Computed values

DFT-r2SCAN gives Hf₃Ni₄Bi₂Sb₂ [I-42m] a strongest infrared line wavenumber of 224 1/cm, an integrated molar absorption coefficient of the strongest IR band of 886 km/mol, a total IR intensity of 2315 km/mol and a maximum polar LO phonon wavenumber of 243 1/cm.